Simulation summary

transition-state theory on r²SCAN+rVV10 (no better than guessing on published processes) gives the initial uptake of MoCl5 after the inhibitor (dimethylamino)trimethylsilane (100 Pa; a layer with a one-molecule gap in each cell wherever it stays) on a-WO3 (4.1 OH/nm², model of W native oxide) vs. a-SiO2 (4.1 OH/nm²) (precursor at 10 Pa) (remark: this method missed its lab check on sticking probabilities; first steps on ideal surfaces, not a film's selectivity; one patch of a glass that a learned potential made; the limits are for a further step that takes 1 s or no time; the slab has a lower form; this approach missed its lab check on selectivity; uptake on oxidised W is rough) a lower limit of log10 of the uptake rate on oxidised W over that on SiO2 at 250 °C of -2.3 and an upper limit of log10 of the uptake rate on oxidised W over that on SiO2 at 250 °C of 5.9.